HSE06 gives the V_{Si} defect in 4H-CSi [P63mc, hexagonal] (4H polytype, charge -3, spin 1/2, on the quasi-cubic site of Si, about Cs symmetry, nucleus: Si with 4 C at 1.84 to 1.90 Å, 1.84 Å from the atom with the most spin) a Voronoi spin population of the atom of 0.013 electrons, a net s-electron spin within the atom's projector augmented-wave sphere of -0.003 electrons, a p-orbital spin population in the atom's PAW sphere of -0.008 electrons and a Nd↑ − Nd↓ in the atom's PAW sphere of 0.012 electrons.

PBEsol gives the band of the antisymmetric C-H stretch of CH3 bonded to Si (6 modes per cell) at the reacting site after the step Si-H* + SiMe3(NMe2) → Si-SiMe3* + HNMe2 on Si(111), with one H on each top Si atom (1.2 nm² cell) (remark: not checked against measurements; the product may have lower forms; rough, from few k-points) an in-plane infrared intensity Ix + Iy per cell of 24 km/mol.

rev-vdW-DF2 predicts that cyclo[CH(O)CH2CH2CHCHCH2CH2CH]* on Ru(0001) (remark: this method missed its lab check) has an E_f [H2O(g)/CH4(g)/H2(g) reference] of 6.19 eV.

ωB97M-V/SMD//B3LYP-D4 with 12 explicit outer waters and a learned potential's vibrations predicts that the aqueous conversion of [In(C2H6O7P2)(OH)(H2O)3] (octahedral, singlet, ligand bound by 2 phosphoryl O, protonated at alcohol O and phosphoryl O ×2) to [In(C2H6O7P2)(OH)(H2O)4] (octahedral, singlet, ligand bound by 1 phosphoryl O, protonated at alcohol O and phosphoryl O ×2) (balanced by liquid water; ligand, in any protonation state: 1-hydroxyethane-1,1-diphosphonate) (remark: not checked against measurements; unsure by about 10 kJ/mol) has a standard-state Gibbs free energy change (25 °C) of 3.0 kJ/mol.